Computed values

## Al₄C (No. 166)
the learned potential PET-MAD, at its own relaxed structure and not DFT's results
mean atomic volume of the MLFF-optimized structure: 13.88 Å^3/atom
formation energy ΔEf with structures relaxed and evaluated by a machine-learned interatomic potential: 0.036 eV per atom
ΔE_MLIP vs. competing phases (all phases MLIP-relaxed): 131 meV per atom

## Mn4AlSi3 (Cmcm)
the learned potential PET-OMATPES, at its own relaxed structure and not DFT's results
mean atomic volume of the MLFF-optimized structure: 12.53 Å^3/atom
formation energy ΔEf with structures relaxed and evaluated by a machine-learned interatomic potential: -0.347 eV per atom
ΔE_MLIP vs. competing phases (all phases MLIP-relaxed): 61 meV per atom